Ca2LaAgTe4 (P2/m) by r²SCAN+rVV10 => bulk modulus 46 GPa
Ga2Ba2Ge2P (C2/m, monoclinic) by r2SCAN => band centre from the Fermi level (filled shells, Ge 4s) -8.43 eV, electrons per atom (filled shells, Ge 4p) 3.1, band centre from the Fermi level (filled shells, Ge 4p) -2.92 eV, electrons per atom (filled shells, P 3p) 4.4, band centre from the Fermi level (filled shells, P 3p) -2.50 eV
ReCsCl4 (Ama2, orthorhombic) by r²SCAN+rVV10 => hole mass (along a) 43 m_e
RePbO4F (C2/m, monoclinic) by r²SCAN+rVV10 => mean electron effective mass 2.30 electron masses